Calculated properties

compound; space group; theory; result
NaPu5Br12; C2/m; r2SCAN+rVV10; "intraband plasma frequency 0.41 eV; root-mean-square Fermi velocity 0.59 ×10⁵ m/s; product of resistivity and mean free path 184 ×10⁻¹⁶ Ω m²; min. plasma freq. 0.04 eV; largest principal plasma frequency 0.56 eV; ρλ product along the best axis 107 ×10⁻¹⁶ Ω m²"
Hf4ZnGe; P4/mcc; r2SCAN; "intraband plasma frequency 3.21 eV; root-mean-square Fermi velocity 3.01 ×10⁵ m/s; product of resistivity and mean free path 15.6 ×10⁻¹⁶ Ω m²; min. plasma freq. 2.66 eV; largest principal plasma frequency 4.08 eV; ρλ product along the best axis 10.1 ×10⁻¹⁶ Ω m²"
intermetallic YScCu₄; No. 71; r2SCAN; "intraband plasma frequency 5.01 eV; root-mean-square Fermi velocity 5.40 ×10⁵ m/s; product of resistivity and mean free path 11.4 ×10⁻¹⁶ Ω m²; min. plasma freq. 3.99 eV; largest principal plasma frequency 5.72 eV; ρλ product along the best axis 9.27 ×10⁻¹⁶ Ω m²"
SmPt2Si2; P4/nmm; r2SCAN; "intraband plasma frequency 4.85 eV; root-mean-square Fermi velocity 5.80 ×10⁵ m/s; product of resistivity and mean free path 12.8 ×10⁻¹⁶ Ω m²; min. plasma freq. 3.36 eV; largest principal plasma frequency 5.44 eV; ρλ product along the best axis 10.4 ×10⁻¹⁶ Ω m²"
Ti4SiN3; P63/mmc; r2SCAN; "intraband plasma frequency 4.37 eV; root-mean-square Fermi velocity 4.29 ×10⁵ m/s; product of resistivity and mean free path 11.7 ×10⁻¹⁶ Ω m²; min. plasma freq. 4.33 eV; largest principal plasma frequency 4.46 eV; ρλ product along the best axis 11.3 ×10⁻¹⁶ Ω m²"
LaRuAl4Ge2; P4/mmm; r2SCAN; "intraband plasma frequency 3.05 eV; root-mean-square Fermi velocity 4.97 ×10⁵ m/s; product of resistivity and mean free path 28.4 ×10⁻¹⁶ Ω m²; min. plasma freq. 2.27 eV; largest principal plasma frequency 3.37 eV; ρλ product along the best axis 23.9 ×10⁻¹⁶ Ω m²"
intermetallic TiV₂; No. 194; r2SCAN; "intraband plasma frequency 2.59 eV; root-mean-square Fermi velocity 1.67 ×10⁵ m/s; product of resistivity and mean free path 13.4 ×10⁻¹⁶ Ω m²; min. plasma freq. 2.11 eV; largest principal plasma frequency 2.80 eV; ρλ product along the best axis 11.4 ×10⁻¹⁶ Ω m²"
BaAg5Cd; I-4m2; r2SCAN; "intraband plasma frequency 4.84 eV; root-mean-square Fermi velocity 6.36 ×10⁵ m/s; product of resistivity and mean free path 15.5 ×10⁻¹⁶ Ω m²; min. plasma freq. 4.06 eV; largest principal plasma frequency 5.19 eV; ρλ product along the best axis 13.9 ×10⁻¹⁶ Ω m²"
HfNiZn; P-62m; r2SCAN; "intraband plasma frequency 3.96 eV; root-mean-square Fermi velocity 3.83 ×10⁵ m/s; product of resistivity and mean free path 13.0 ×10⁻¹⁶ Ω m²; min. plasma freq. 3.31 eV; largest principal plasma frequency 5.02 eV; ρλ product along the best axis 8.19 ×10⁻¹⁶ Ω m²"
intermetallic La₂PdAu₃; No. 25; r2SCAN; "intraband plasma frequency 4.32 eV; root-mean-square Fermi velocity 5.21 ×10⁵ m/s; product of resistivity and mean free path 14.7 ×10⁻¹⁶ Ω m²; min. plasma freq. 3.76 eV; largest principal plasma frequency 4.77 eV; ρλ product along the best axis 12.4 ×10⁻¹⁶ Ω m²"
Pr3AlN; Pm-3m; r2SCAN+rVV10; "intraband plasma frequency 3.30 eV; root-mean-square Fermi velocity 5.50 ×10⁵ m/s; product of resistivity and mean free path 24.9 ×10⁻¹⁶ Ω m²"
Pt₄B (platinum boride); No. 166; r2SCAN; "intraband plasma frequency 5.34 eV; root-mean-square Fermi velocity 5.20 ×10⁵ m/s; product of resistivity and mean free path 10.0 ×10⁻¹⁶ Ω m²; min. plasma freq. 4.37 eV; largest principal plasma frequency 5.77 eV; ρλ product along the best axis 8.61 ×10⁻¹⁶ Ω m²"